DFT results

With EAM (force field), we obtain for FeCo2Pt (Cm) (uniaxial strain ε = -1.5% along [001]) a V/N of 11.7 Å^3/atom.